{"compound": "pair of neutral H and Cd atoms in vacuum", "system": "zero of energy at infinitely separated atoms, lowest electronic state obtained", "method": "scalar-relativistic ωB97M-V", "remark": "not checked against measurements", "interaction energy at a separation of 0.6 Å [eV]": 61.63, "interaction energy at a separation of 0.7 Å [eV]": 36.15, "interaction energy at a separation of 0.8 Å [eV]": 21.91, "interaction energy at a separation of 0.9 Å [eV]": 13.37, "interaction energy at a separation of 1 Å [eV]": 8.004, "interaction energy at a separation of 1.1 Å [eV]": 4.549}
{"compound": "amorphous SiO2 surface carrying 2.1 × 10¹⁴ OSi(CH3)3/cm² and 2.1 × 10¹⁴ OH/cm²", "system": "band of the antisymmetric Si-O stretch of OH bonded to Si (mixed with the motion of the slab's own bonds; one mode per cell), 1.5 nm² surface cell", "method": "DFT-PBEsol", "remark": "such values missed their lab check in r2SCAN+rVV10; one small patch, and a learned potential made the glass", "harmonic vibrational frequency [cm^-1]": 1043}
{"compound": "pair of neutral Li and Al atoms in vacuum", "system": "zero of energy at infinitely separated atoms, lowest electronic state obtained", "method": "scalar-relativistic Hartree-Fock", "remark": "not checked against measurements", "interaction energy at a separation of 0.25 Å [eV]": 643.5, "interaction energy at a separation of 0.3 Å [eV]": 459.8, "interaction energy at a separation of 0.35 Å [eV]": 345.6, "interaction energy at a separation of 0.4 Å [eV]": 263.1, "interaction energy at a separation of 0.45 Å [eV]": 200.0, "interaction energy at a separation of 0.5 Å [eV]": 152.3}
{"compound": "Cu2O(100) model of the Cu native oxide, with 5.6 bridging OH sites per nm²", "system": "H2 adsorbed on a full inhibitor layer of 3-hexyne (bound by hexyne + H* → C6H11*; 2.8 per nm²), surface cell area 1.43 nm²", "method": "r2SCAN+rVV10", "remark": "this method missed its lab check on layers' densities and losses", "energy of molecular adsorption, with negative values meaning bound [eV]": -0.05}
{"compound": "V3CAs", "space_group": "Cmcm", "system": "structure optimized with r2SCAN, axes chosen so that b > c > a", "method": "LAK", "⟨v_F⟩ [×10⁵ m/s]": 3.20}
{"compound": "clean ruthenium (0001) versus OH-terminated amorphous Al2O3 (7.2 OH/nm²)", "system": "initial uptake of (2,4-dimethylpentadienyl)(ethylcyclopentadienyl)ruthenium with no inhibitor, precursor supplied at 10 Pa", "method": "transition-state theory on r2SCAN+rVV10 (no better than guessing on published processes)", "remark": "this method missed its lab check on sticking probabilities; first steps on ideal surfaces, not a film's selectivity; one patch of a glass that a learned potential made; the slab has a lower form; this approach missed its lab check on selectivity; uptake on Ru(0001) may be too high", "log10[uptake rate on Ru(0001) / uptake rate on Al2O3] at 150 °C": 8.3, "log10[uptake rate on Ru(0001) / uptake rate on Al2O3] at 250 °C": 7.9, "log10[uptake rate on Ru(0001) / uptake rate on Al2O3] at 350 °C": 7.7}
{"compound": "bare Co(0001) slab", "system": "tetrakis(dimethylamido)hafnium adsorbed on a full inhibitor layer of ethanol (bound by EtOH → C2H5O* + ½ H2; 5.4 per nm²), less one molecule per cell,, surface cell area 1.47 nm²", "method": "optB88-vdW//r2SCAN+rVV10", "remark": "not checked against measurements; the reference layer relaxed to a lower form", "energy of molecular adsorption, with negative values meaning bound [eV]": -0.83}
{"compound": "bare Ru(0001) slab", "system": "H2 adsorbed on a full inhibitor layer of ethanethiol (bound by EtSH → C2H5S* + ½ H2; 6.3 per nm²), 1.57 nm² supercell, gas pressure 10 Pa", "method": "transition-state theory on optB88-vdW//r2SCAN+rVV10", "remark": "r2SCAN+rVV10 missed its lab check on layers' densities and losses", "log₁₀ of the equilibrium fractional surface coverage of the undissociated molecule at 250 °C, reactions excluded": -6.3}
{"compound": "AlN(0001), with three F for every four top Al atoms", "system": "surface F atom (bonded to 2 Al; 0.5 Å below the surface's top heavy atom; one of 6 alike)", "method": "HSE06 ΔSCF on r2SCAN+rVV10 geometries", "remark": "its lab check passed, but had no case like this; the slab has an unscreened polarization field", "F 1s photoelectron peak position on a vacuum-referenced binding-energy scale calibrated with one experimental line [eV]": 692.06}
{"compound": "bare Pt(111) slab", "system": "HfCl4 adsorbed on a full inhibitor layer of bis(dimethylamino)dimethylsilane (bound by SiMe2(NMe2)2 → SiC6H17N2* + ½ H2; 1.2 per nm²), less one molecule per cell,, surface cell area 1.67 nm²", "method": "optB88-vdW//r2SCAN+rVV10", "remark": "not checked against measurements; a better pose may have been missed", "energy of molecular adsorption, with negative values meaning bound [eV]": -2.08}
{"compound": "monoclinic hafnium oxide", "system": "O self-interstitial, N↑ − N↓ equivalent to 0 μB at q = +2 and 1 μB at q = +1", "method": "DFT-HSE06", "remark": "a lower electronic state was found; the host also self-traps holes; such energies were too low in their lab check", "vertical absorption energy for exciting a valence band electron to the defect at charge +2 [eV]": 4.90}
{"compound": "a single W adatom on W(110) with Pb in a quarter of its top layer", "method": "DFT-PBEsol", "remark": "not checked against measurements; the adatom is metastable, as it's lower once it enters or rearranges the surface; it may sink or react before it hops; the added element's arrangement is assumed", "hopping barrier along the easiest diffusion direction [eV]": 2.206, "adatom–surface atom exchange barrier, E_ex [eV]": 1.750}
{"compound": "exchange reaction IrF6(g) + TiCl4(g) → IrClF5(g) + TiCl3F(g)", "method": "ωB97M-V//ωB97X-D3(BJ)", "κ_Eckart (highest TS, 100 °C)": 1, "κ_Eckart (highest TS, 200 °C)": 1, "κ_Eckart (highest TS, 300 °C)": 1, "κ_Eckart (highest TS, 400 °C)": 1}
{"compound": "low-density a-InGaZnO4 (ρ = 5.53 g/cm³)", "system": "In atom (bonded to 5 O; 3.48 Å from the defect) at interstitial H (charge +1; as a hydroxyl; nearest metals In at 2.5 Å, Zn at 2.6 Å, In at 2.6 Å, Zn at 2.7 Å and Ga at 2.9 Å)", "method": "DFT-r2SCAN", "remark": "not checked against measurements; a learned potential made the glass; includes a lasting rearrangement of the glass; without the cell's charged background, about 0.2 eV higher per unit of positive charge; with the core hole its sign may differ", "initial-state In 1s core-level shift (CLS) from the mean In binding energy in the defect-free film [eV]": -0.28, "change in the atom's initial-state In 1s binding energy on introducing the defect [eV]": -0.18}
{"compound": "interstitial O in amorphous In-Ga-Zn oxide (In:Ga:Zn = 1:3:6)", "system": "at a site where it rests at charge 0 as a peroxide ion, with O bonded to Zn at 1.97 Å, In at 2.19 Å, and O bonded to Ga at 1.86 Å, Zn at 2.13 Å, Zn at 2.23 Å, Fermi level at the conduction band minimum, against ½O2", "method": "DD-PBE0", "remark": "a learned potential made the glass; not checked against measurements, and a related check on crystals missed; one site in one model", "E_form, charge state 0 [eV]": 0.35, "E_form, charge state -2 [eV]": -3.06}
{"compound": "H/Si(100)-(2×1) (1 ML, one H per dimer atom)", "system": "reacted XeF2 (split into Xe (with no bond to the surface) and 2 × F (on Si)), surface coverage 0.85 nm⁻²", "method": "r2SCAN on r2SCAN+rVV10 geometries", "remark": "other products may be lower", "ΔE_vac relative to the adsorbate-free surface [eV]": 0.22}
{"compound": "gas-phase dissociative ionization e⁻ + BMe3(NMe3) → BMe3⁺ + NMe3 + 2 e⁻", "method": "ωB97M-V//ωB97X-D3(BJ)", "remark": "not checked against measurements", "reaction threshold energy from thermochemistry at 0 K [eV]": 10.45}
{"compound": "SiHF* dissociation into SiH* and F* on Si-terminated C54 TiSi2(111) with 17.6 Si adatoms per nm²", "system": "supercell area of 1.36 nm²", "method": "r2SCAN+rVV10//rev-vdW-DF2", "remark": "the same calculation in rev-vdW-DF2 missed its lab check on clean surfaces' barriers; the layer has a lower arrangement that the search missed; the surface itself rearranges; the layer rearranges into a lower form than its reference; the search may have missed a lower arrangement of the layer", "ΔE_TS relative to the clean surface (gas-phase reference for both) [eV]": -0.18}
{"compound": "gas-phase reaction BEtCl2 → BHCl2 + C2H4", "method": "ωB97M(2)//PBE0-D3(BJ)", "remark": "not checked against measurements", "ΔH(298 K) of reaction [kJ/mol]": 146.5}
{"compound": "gaseous AlH3(NMe3)", "system": "name: trihydrido(trimethylamine)aluminium", "method": "ωB97M-V//ωB97X-D3(BJ)", "H 1s character of the orbital vacated on vertical ionization [%]": 70, "Al 3p character of the orbital vacated on vertical ionization [%]": 25, "root-mean-square orbital radius r_rms of the electron removed by vertical ionization [Å]": 1.8}
{"compound": "gaseous AlH(nPr)⁻", "system": "singlet, anion of: hydrido(propyl)aluminium", "method": "ωB97X-D3(BJ)", "E_ZPE [eV]": 2.637}
{"compound": "a-Cu20Al80", "system": "quenched from the melt", "method": "DFT-PBEsol", "remark": "a learned potential made the glass", "minimum Cu–Cu pair distance r_min [Å]": 2.40, "smallest distance between copper and aluminum atoms [Å]": 2.38, "minimum Al–Al pair distance r_min [Å]": 2.58}
{"compound": "tetragonal rutile tin dioxide", "system": "complex of substitutional Al on the Sn site and an O vacancy, charge +2, spin 1/2, about Cs symmetry, nucleus: Sn with 6 O at 2.04 to 2.13 Å, 4.61 Å from the atom with the most spin, mean of 2 alike", "method": "PBEsol on HSE06 geometries", "remark": "the isotropic part lacks core polarization", "a_iso(¹¹⁹Sn) [MHz]": 31.8, "axial hyperfine parameter b(¹¹⁹Sn) in A∥ = a + 2b [MHz]": -1.30}
{"compound": "adsorbed MoOI3 on Mo(110) with preadsorbed O at 8.0 atoms/nm²", "system": "supercell area of 1.12 nm²", "method": "rev-vdW-DF2", "remark": "the layer rearranges into a higher form than its reference, and a lower one may exist", "shortest molybdenum-molybdenum bond from adsorbate to surface [Å]": 2.53, "minimum bond length from adsorbed-species iodine to surface molybdenum [Å]": 2.86, "minimum bond length from adsorbed-species oxygen to surface molybdenum [Å]": 2.07, "longest Mo-I bond length in the adsorbate [Å]": 2.86, "d(Mo–O) in the adsorbate [Å]": 2.13}
{"compound": "first transition state in the aqueous cleavage of the Ga-O bond of GaF2(H2O)-OGa(OH)2(H2O) (a cluster model of Ga2O3) by H2O2 (keeping its O-O bond)", "system": "3 further explicit waters, etchant at 1 mol/L, a path on which the metal first binds the new group; at this point: Ga-O forms", "method": "ωB97M-V/SMD//B3LYP-D4", "WBI of the Ga–O bond to the leaving group": 0.50, "IAO charge on the central Ga atom [e]": 1.41, "IAO charge q(O) of the leaving atom [e]": -0.83, "Wiberg bond order (WBO) of the forming gallium–oxygen bond": 0.08}
{"compound": "a-In-Zn-O (cation ratio In:Zn = 1:1)", "system": "O atom (neighbours In at 2.09 Å (which has 6 O), In at 2.14 Å (6 O), In at 2.23 Å (5 O); 2.82 Å from the defect) at interstitial H (charge -1; as H on metal; nearest metals Zn at 1.7 Å, In at 1.9 Å, Zn at 2.5 Å, Zn at 3.2 Å and In at 3.3 Å)", "method": "HSE06 on r2SCAN geometries", "remark": "such values missed their lab check; a learned potential made the glass; usually not the lowest form at this charge", "NQCC C_Q for ¹⁷O [MHz]": 4.48, "electric field gradient asymmetry parameter": 0.24}
{"compound": "Ge:Al (Fd-3m, [Al] = 2.0×10²⁰ cm⁻³, 0.463% of Ge sites)", "system": "periodic neutral impurities, r2SCAN lattice of the undoped host, spin-orbit coupling neglected, conduction band minimum taken at the L point", "method": "DFT-r2SCAN", "remark": "the same calculation in HSE06 missed its lab check", "increase in the optical gap ΔE_g,opt (undoped host, rigid bands, equal hole density) [eV]": 0.346, "Drude effective mass for an equal density of holes in the rigid bands of the undoped host [m₀]": 0.260, "unscreened free-carrier plasma energy from rigid emptying of the undoped host's valence bands to the same hole concentration [eV]": 1.04}
{"compound": "wurtzite GaN with Sc on 8.33% of the cation sites", "system": "(0001) film at +2% biaxial strain, one quasi-random Ga44Sc4N48 cell", "method": "DFT-r2SCAN", "remark": "not checked against measurements", "k_t^2 [%]": 4.8}
{"compound": "the gas-phase reaction CH3C(O)OH + Si(O)(OSiH3)3 → CH2C(O)OH + Si(OH)(OSiH3)3", "system": "second reactant: a molecular model of a non-bridging oxygen, which is an Si-O radical; surface modeled: silica", "method": "PBE0-D3(BJ)//ωB97X-D3(BJ)", "remark": "not checked against measurements", "activation enthalpy at 298 K relative to the separated reactants on the doublet surface [kJ/mol]": -25.1}
{"compound": "a shorted capacitor of polar (Pca21) Hf0.5Zr0.5O2 (001) between Mo(110) electrodes", "system": "8 cation planes thick, ordered alloy, bcc Mo strained to fit the film, abrupt single-domain model, polarization counted from cubic fluorite, with Al in place of all the outermost cations and 1/2 O removed for each outermost cation at its top interface, polarized toward the top interface", "method": "r2SCAN+rVV10", "remark": "not checked against measurements", "mid-film out-of-plane polarization as a fraction of the bulk value [%]": 90}
{"compound": "amorphous Ta2O5 with 4.7 OH per 100 Å² of surface", "system": "reaction SiMe2(NMe2)2 → SiC6H18N2(H)* (in which the surface's O-H bond parts, with what it took from the surface in brackets; SiMe2(NMe2)2 = bis(dimethylamino)dimethylsilane), 1.27 nm² supercell, gas pressure 10 Pa", "method": "transition-state theory on r2SCAN+rVV10", "remark": "this method missed its lab check on sticking probabilities; no saddle was found; one patch of a glass that a learned potential made; the product can fall back, so it assumes a further step that takes 1 s; the slab has a lower form", "base-10 logarithm of the per-site net rate in s⁻¹ at 150 °C, assuming no competing reactions": 2.3, "base-10 logarithm of the per-site net rate in s⁻¹ at 250 °C, assuming no competing reactions": -1.0, "base-10 logarithm of the per-site net rate in s⁻¹ at 350 °C, assuming no competing reactions": -3.2, "base-10 logarithm of the per-site net rate in s⁻¹ at 450 °C, assuming no competing reactions": -4.8}
{"compound": "amorphous In-Ga-Zn oxide (In:Ga:Zn = 3:1:2)", "system": "Zn atom (bonded to 6 O at 2.05 to 2.42 Å), defect-free, quenched sample 6", "method": "LAK on r2SCAN geometries", "remark": "such values missed their lab check; a learned potential made the glass", "zinc-67 quadrupolar coupling C_Q [MHz]": 13.0}